bixbyite In2O3 (Ia-3), Cr on In's site, charge +2, spin 1/2, on the In site with 6 O at a mean 2.19 Å, about C2 symmetry, nucleus: In with 6 O at 2.16 to 2.33 Å, 3.73 Å from the atom with the most spin, mean of 2 alike
functional: PBEsol on HSE06 geometries
remark: the isotropic part lacks core polarization
isotropic ¹¹⁵In hyperfine coupling a: 14.7 MHz
axial ¹¹⁵In hyperfine coupling b (A∥ = a + 2b): 0.87 MHz

zinc blende indium monophosphide (F-43m), H at an interstitial site adjacent to an In monovacancy, charge -1, spin 1/2, about Cs symmetry, nucleus: In with 4 P at 2.54 to 2.57 Å, 2.56 Å from the atom with the most spin, mean of 2 alike
functional: HSE06
remark: the isotropic part lacks core polarization
isotropic ¹¹⁵In hyperfine coupling a: -100 MHz
axial ¹¹⁵In hyperfine coupling b (A∥ = a + 2b): -2.66 MHz